bare Cu(111), reaction Ru(EtCp)2 → C14H17Ru* + H* (by C-H scission; Ru(EtCp)2 = bis(ethylcyclopentadienyl)ruthenium) at a full inhibitor layer of butanoic acid (bound by nPrCOOH → C4H7O2* + ½ H2; 6.1 per nm²), less one molecule per cell,, 1.48 nm² cell, gas at 10 Pa / transition-state theory on optB88-vdW//r2SCAN+rVV10 (remark: not checked against measurements; an unconfirmed saddle; assumes that the H is carried off; the inhibitors move aside, over an unknown barrier; with estimated vibrations) / log10 of the net rate per site in s⁻¹ at 150 °C, ignoring competing reactions -18.4 / log10 of the net rate per site in s⁻¹ at 250 °C, ignoring competing reactions -15.0 / log10 of the net rate per site in s⁻¹ at 350 °C, ignoring competing reactions -12.6
AlN(0001), with NH2 on three in four of the top Al atoms and NH3 on the rest, carrying the product of Mo(MeCp)(CO)2(NO) → Mo(MeCp)(CO)(NO)* + CO, reaction Mo(MeCp)(CO)(NO)* + H2 → MoH(CO)(NO)* + MeCpH, supercell area 1.00 nm², p_gas = 10 Pa / transition-state theory on rev-vdW-DF2//r2SCAN+rVV10 (remark: not checked against measurements; the adsorbed and transition states count from slightly different forms of the surface; the polar slab has an unscreened field; the reference surface relaxed to a lower form) / log10 of the rate constant from the adsorbed state in s⁻¹ at 250 °C -3.4
molybdenum (110) surface with an ordered (2×1) oxygen adlayer in three-fold hollows at half-monolayer coverage, reaction Ru(tmm)(CO)3 → Ru(tmm)(CO)2* + CO* (Ru(tmm)(CO)3 = tricarbonyl(trimethylenemethane)ruthenium), A = 1.12 nm² per cell / RPBE//r2SCAN+rVV10 (remark: not checked against measurements) / reaction energy to the adsorbed products, relative to the separated reactants 1.41 eV
Cu2O(100) with 5.6 bridging OH per nm² (a model of copper's native oxide), carrying the product of O-H* + RuCpEt(CO)2 → O-RuEt(CO)2* + CpH, H2 adsorbed, A = 1.43 nm² per cell / optB88-vdW//r2SCAN+rVV10 (remark: not checked against measurements; the precursor's own reaction is doubtful) / adsorption energy for molecular (undissociated) adsorption, negative if favourable -0.08 eV
amorphous WO3 with 4.1 × 10¹⁴ OH/cm² (model of W native oxide), reaction C5H13O3Si* + H* → C5H14O3Si at a full inhibitor layer of trimethoxy(propyl)silane (bound by Si(nPr)(OMe)3 + H* → SiC5H13O2* + CH4O; 2.0 per nm²), A = 1.46 nm² per cell / transition-state theory on ωB97M-V//r2SCAN+rVV10 (remark: r2SCAN+rVV10 missed its lab check on layers' densities and losses; one patch of a glass that a learned potential made; the reference surface relaxed to a lower form) / Arrhenius activation energy for the forward reaction (250 °C) 2.03 eV / log10[k₊ (s⁻¹)] for the forward reaction at 250 °C -6.9 / log10(k_rev/s⁻¹) at 250 °C 1.0
F-terminated amorphous HfO2 (6.7 F nm⁻²), reaction MoO2Cl2 → MoO2Cl* + Cl* (with one of the surface's O pulled off it and onto the Mo in the product's settled form), A = 1.19 nm² per cell / rev-vdW-DF2//r2SCAN+rVV10 (remark: r2SCAN+rVV10 missed its lab check on barriers; includes a rearrangement of the surface; one patch of a glass that a learned potential made; the slab has a lower form) / transition-state energy relative to the adsorbed state 0.59 eV
bare NiSi(010), in the setting Pnma, whose b is the shortest axis, reaction MoO2Cl2 → MoO2Cl* + Cl*, 1.13 nm² cell, gas at 10 Pa / transition-state theory on optB88-vdW//r2SCAN+rVV10 (remark: r2SCAN+rVV10 missed its lab check on sticking probabilities; a higher saddle may lie on the way; a structure isn't fully relaxed; includes a rearrangement of the surface; its electronic state is in doubt; the adsorbed molecule has a nearly broken bond; the path was followed in a higher electronic state; the product can fall back, so it assumes a further step that takes 1 s; the saddle may be that of another motion; the slab has a lower form) / log10 of the net rate per site in s⁻¹ at 150 °C, ignoring competing reactions -1.3 / log10 of the net rate per site in s⁻¹ at 250 °C, ignoring competing reactions 1.3 / log10 of the net rate per site in s⁻¹ at 350 °C, ignoring competing reactions 1.9 / log10 of the net rate per site in s⁻¹ at 450 °C, ignoring competing reactions 1.7
β-Si3N4(0001) with 6.0 Cl and 6.0 NH per nm², reaction Ru(tmm)(CO)3 → Ru(tmm)(CO)2* + CO (Ru(tmm)(CO)3 = tricarbonyl(trimethylenemethane)ruthenium), 1.50 nm² cell, gas at 10 Pa / transition-state theory on optB88-vdW//r2SCAN+rVV10 (remark: r2SCAN+rVV10 missed its lab check on sticking probabilities) / Arrhenius activation energy of the reaction from the adsorbed state at 250 °C 1.72 eV / log10 of the rate constant from the adsorbed state in s⁻¹ at 250 °C -2.9 / log10(k_rev/s⁻¹) at 250 °C 9.8 / log10 γ (γ = reaction probability per collision) at 250 °C -16.1
Si(100)-(2×1) with H-Si-Si-H dimers versus OH-terminated amorphous HfO2 (6.7 groups/nm²), initial uptake of MoO2Cl2 with no inhibitor, gas-phase precursor at a pressure of 10 Pa / transition-state theory on rev-vdW-DF2//r2SCAN+rVV10 (no better than guessing on published processes) (remark: this method missed its lab check on sticking probabilities; first steps on ideal surfaces, not a film's selectivity; one patch of a glass that a learned potential made; the limits are for a further step that takes 1 s or no time; this approach missed its lab check on selectivity; uptake on H-terminated Si may be too low) / lower limit of the log10 uptake rate ratio (H-terminated Si/HfO2) at 250 °C -11.4 / lower limit of the log10 uptake rate ratio (H-terminated Si/HfO2) at 400 °C -9.6 / lower limit of the log10 uptake rate ratio (H-terminated Si/HfO2) at 550 °C -8.1 / upper limit at 250 °C of log10(uptake rate on H-terminated Si / uptake rate on HfO2) -7.9 / upper limit at 400 °C of log10(uptake rate on H-terminated Si / uptake rate on HfO2) -7.1 / upper limit at 550 °C of log10(uptake rate on H-terminated Si / uptake rate on HfO2) -6.2
clean tungsten-terminated WC(0001), reaction Hf(NMe2)4 → C8H23HfN4* + H* (by C-H scission; Hf(NMe2)4 = tetrakis(dimethylamido)hafnium) at a full inhibitor layer of (dimethylamino)trimethylsilane (bound by SiMe3(NMe2) → SiC4H12N* + CH3*; 1.1 per nm²), A = 0.88 nm² per cell / optB88-vdW//r2SCAN+rVV10 (remark: not checked against measurements; other bonds change too) / reaction energy to the adsorbed products, relative to the separated reactants -1.42 eV
clean Ru(0001) surface, reaction Ru(tmm)(CO)3 → Ru(tmm)(CO)2* + CO* (Ru(tmm)(CO)3 = tricarbonyl(trimethylenemethane)ruthenium) at a full inhibitor layer of benzenethiol (bound by PhSH → C6H5S* + ½ H2; 1.9 per nm²), less one molecule per cell,, A = 1.57 nm² per cell / rev-vdW-DF2//r2SCAN+rVV10 (remark: not checked against measurements; an unconfirmed saddle; the inhibitors move aside, over an unknown barrier) / ΔE‡ relative to the separated reactants -3.12 eV / transition-state energy relative to the adsorbed state 0.02 eV / shift of the transition-state energy by the inhibitor, inhibited less uninhibited surface, each at its best site 0.22 eV
clean W(110) surface, reaction MoCl5 → MoCl5* (between the inhibitors) at a full inhibitor layer of C6H6 (bound by C6H6 → C6H5* + ½ H2; 2.7 per nm²), supercell area 1.48 nm², p_gas = 10 Pa / transition-state theory on r2SCAN+rVV10 (remark: not checked against measurements; each molecule is taken to wait as the bound ion; from a constrained structure, not a true saddle; the adsorbed precursor is ionized, so this holds only at about one per cell; the inhibitors move aside, over an unknown barrier; the top may be a constrained point on the way into the layer; the top may be too high; with estimated vibrations) / log10 of the prefactor of the reaction from the adsorbed state in s⁻¹ at 400 °C 11.8 / log10 of the rate constant from the adsorbed state in s⁻¹ at 400 °C 4.6
amorphous Ta2O5 with 4.7 OH/nm², reaction [C4H10O3P]* + Ru(tmm)(CO)3 → [C4H10O3P]Ru(tmm)(CO)2* + CO (Ru(tmm)(CO)3 = tricarbonyl(trimethylenemethane)ruthenium) at a full inhibitor layer of butylphosphonic acid (bound by BuPO3H2 + OH* → PC4H10O3* + H2O; 4.7 per nm²), less one molecule per cell,, A = 1.27 nm² per cell / r2SCAN+rVV10 (remark: an unconfirmed saddle; one patch of a glass that a learned potential made; the reference layer relaxed to a lower form; the slab has a lower form) / interatomic distance between the reacting ruthenium and oxygen atoms at the transition state 2.66 angstrom / interatomic distance between the reacting ruthenium and carbon atoms at the transition state 2.65 angstrom
amorphous RuO2 film on Ru(0001) bearing 3.8 OH/nm² (model of the native oxide on Ru), tetrakis(dimethylamido)hafnium adsorbed on a full inhibitor layer of 3-hexyne (bound by hexyne → C6H10*; 0.6 per nm²), A = 1.57 nm² per cell / rev-vdW-DF2//r2SCAN+rVV10 (remark: not checked against measurements; its electronic state is in doubt; one patch of a glass that a learned potential made) / adsorption energy for molecular (undissociated) adsorption, negative if favourable -2.60 eV
bare β-Mo2N(001), HfCl4 adsorbed, 1.44 nm² cell / optB88-vdW//r2SCAN+rVV10 (remark: not checked against measurements; its electronic state is in doubt; r2SCAN+rVV10's magnetism here may be an artefact; the slab has a lower form) / adsorption energy for molecular (undissociated) adsorption, negative if favourable -3.52 eV
clean Pt(111) surface, reaction HfCp(NMe2)3 → Hf(NMe2)3* + C5H5* (HfCp(NMe2)3 = (cyclopentadienyl)tris(dimethylamido)hafnium), supercell area 1.07 nm², p_gas = 10 Pa / transition-state theory on optB88-vdW//r2SCAN+rVV10 (remark: r2SCAN+rVV10 missed its lab check on sticking probabilities; a lower path may exist; crowded by its periodic images; its electronic state is in doubt; with estimated vibrations) / log10 of the net rate per site in s⁻¹ at 150 °C, ignoring competing reactions 0.9 / log10 of the net rate per site in s⁻¹ at 250 °C, ignoring competing reactions 3.3 / log10 of the net rate per site in s⁻¹ at 350 °C, ignoring competing reactions 4.0 / log10 of the net rate per site in s⁻¹ at 450 °C, ignoring competing reactions 4.0
bare TiN(100), reaction [C5H8N]* + Ru(tmm)(CO)3 → [C5H8N]Ru(tmm)(CO)2* + CO (Ru(tmm)(CO)3 = tricarbonyl(trimethylenemethane)ruthenium) at a full inhibitor layer of pentanenitrile (bound by BuCN → C5H8N* + ½ H2; 2.8 per nm²), less one molecule per cell,, 1.78 nm² cell, gas at 10 Pa / transition-state theory on rev-vdW-DF2//r2SCAN+rVV10 (remark: not checked against measurements; a higher saddle may lie on the way; an unconfirmed saddle; with estimated vibrations) / Arrhenius activation energy of the reaction from the adsorbed state at 250 °C 2.10 eV / log10 of the rate constant from the adsorbed state in s⁻¹ at 250 °C -7.2 / log10(k_rev/s⁻¹) at 250 °C 9.3 / log10 γ (γ = reaction probability per collision) at 250 °C -18.0
clean Co(0001) surface, MoCl5 adsorbed on a full inhibitor layer of butanethiol (bound by BuSH → C4H9S* + ½ H2; 6.1 per nm²), supercell area 1.47 nm², p_gas = 10 Pa / transition-state theory on r2SCAN+rVV10 (remark: not checked against measurements; the adsorbed precursor is ionized, so this holds only at about one per cell; with estimated vibrations) / lg θeq for molecular adsorption at 400 °C, with no reactions considered -4.6
hydroxylated monoclinic ZrO2(-111), with 4.5 bridging OH per nm², carrying the product of Ru(acac)2(CO)2 → Ru(acac)(CO)2* + acac*, reaction Ru(acac)(CO)2* + H2 → RuH(CO)2* + Hacac, 1.33 nm² cell, gas at 10 Pa / transition-state theory on ωB97M-V//r2SCAN+rVV10 (remark: not checked against measurements; a higher saddle may lie on the way; the precursor's own reaction is doubtful) / log10 of the net rate per site in s⁻¹ at 150 °C, ignoring competing reactions -13.8 / log10 of the net rate per site in s⁻¹ at 250 °C, ignoring competing reactions -10.6 / log10 of the net rate per site in s⁻¹ at 350 °C, ignoring competing reactions -8.5 / log10 of the net rate per site in s⁻¹ at 450 °C, ignoring competing reactions -6.9
amorphous Al2O3 with 7.2 OH per nm², MoF6 adsorbed on a full inhibitor layer of acetic acid (bound by AcOH + OH* → C2H3O2* + H2O; 5.4 per nm²), 1.11 nm² cell / transition-state theory on r2SCAN+rVV10 (remark: not checked against measurements; one patch of a glass that a learned potential made; the inhibitors move aside, over an unknown barrier; the reference layer relaxed to a lower form; the slab has a lower form; with estimated vibrations) / log10 of the molecular desorption rate constant in s⁻¹ at 250 °C 12.0
amorphous SiO2 with 4.1 OH per nm², reaction O-H* + Ru(acac)2(CO)2 → O-Ru(acac)(CO)2* + Hacac (Ru(acac)2(CO)2 = bis(acetylacetonato)dicarbonylruthenium) at a full inhibitor layer of (dimethylamino)trimethylsilane (bound by SiMe3(NMe2) + H* → SiC3H9* + C2H7N; 2.8 per nm²), less one molecule per cell,, 1.45 nm² cell / optB88-vdW//r2SCAN+rVV10 (remark: not checked against measurements; one patch of a glass that a learned potential made; the slab has a lower form; the top may be a constrained point on the way into the layer) / ΔE‡ relative to the separated reactants -0.04 eV / shift of the transition-state energy by the inhibitor, inhibited less uninhibited surface, each at its best site 0.48 eV
silicon (100)-(2×1) surface in which every dimer carries one OH group and one hydrogen atom (OH always on the same side of the row), reaction O-H* + MoOCl4 → O-MoOCl3* + HCl, A = 1.18 nm² per cell / r2SCAN+rVV10 (remark: not checked against measurements; other bonds change too) / reaction energy to the adsorbed products, relative to the separated reactants -2.53 eV / ΔE_rxn (separated reactants → separated products) -2.24 eV / desorption energy of the gaseous by-product 0.29 eV
clean Ta(110) surface, reaction HfCl4 → HfCl3* + Cl* at a full inhibitor layer of aniline (bound by aniline → C6H6N* + ½ H2; 2.4 per nm²), less one molecule per cell,, supercell area 1.23 nm², p_gas = 10 Pa / transition-state theory on rev-vdW-DF2//r2SCAN+rVV10 (remark: not checked against measurements; with estimated vibrations) / Arrhenius activation energy of the reaction from the adsorbed state at 250 °C 0.57 eV / log10 of the rate constant from the adsorbed state in s⁻¹ at 250 °C 7.6 / log10(k_rev/s⁻¹) at 250 °C 12.1 / log10 of the forward rate per site in s⁻¹ at 250 °C, ignoring the reverse reaction 4.1
OH-terminated a-MoO3 (4.1 OH/nm²) as a model for molybdenum native oxide, tetrakis(dimethylamido)hafnium adsorbed on a full inhibitor layer of bis(dimethylamino)dimethylsilane (bound by SiMe2(NMe2)2 + H* → SiC4H12N* + C2H7N; 2.0 per nm²), less one molecule per cell,, A = 1.46 nm² per cell / HSE06-D3(BJ)//r2SCAN+rVV10 (remark: not checked against measurements; its electronic state is in doubt; one patch of a glass that a learned potential made) / adsorption energy for molecular (undissociated) adsorption, negative if favourable -1.97 eV
rutile SnO2(110) bearing 4.7 on-top (terminal) OH and 4.7 bridging OH per square nanometre, reaction O-[C3H9Si]* + MoO2Cl2 → O-MoOCl2(O[C3H9Si])* at a full inhibitor layer of (dimethylamino)trimethylsilane (bound by SiMe3(NMe2) + H* → SiC3H9* + C2H7N; 2.3 per nm²), less one molecule per cell,, supercell area 1.29 nm², p_gas = 10 Pa / transition-state theory on rev-vdW-DF2//r2SCAN+rVV10 (remark: not checked against measurements; a structure isn't fully relaxed; from a constrained structure, not a true saddle; sensitive to the slab's thickness; the product can fall back, so it assumes a further step that takes 1 s; with estimated vibrations) / log10 of the net rate per site in s⁻¹ at 250 °C, ignoring competing reactions -11.6 / log10 of the net rate per site in s⁻¹ at 400 °C, ignoring competing reactions -9.7 / log10 of the net rate per site in s⁻¹ at 550 °C, ignoring competing reactions -10.3
clean NiAl(110) surface, bis(ethylcyclopentadienyl)ruthenium adsorbed, A = 0.92 nm² per cell / r2SCAN+rVV10 (remark: not checked against measurements; crowded by its periodic images) / adsorption energy for molecular (undissociated) adsorption, negative if favourable -0.92 eV